Compound & Case & Theory & Remark & Net Bader charge of the adsorbed molecule [e] \\
\hline
a-SiO₂ slab with 4.1 surface OH per nm² & bis(diethylamino)silane adsorbed on a full inhibitor layer of (dimethylamino)trimethylsilane (bound by SiMe3(NMe2) + H* → SiC3H9* + C2H7N; 2.8 per nm²), 1.45 nm² cell & r2SCAN+rVV10 & one patch of a glass that a learned potential made; the slab has a lower form & 0.00 \\
a-HfO₂ slab with 6.7 surface OH per nm² & tetrakis(tert-butoxo)hafnium adsorbed on a full inhibitor layer of ethanol (bound by EtOH + OH* → C2H5O* + H2O; 5.9 per nm²), less one molecule per cell,, 1.19 nm² cell & r2SCAN+rVV10 & crowded by its periodic images; one patch of a glass that a learned potential made & 0.01 \\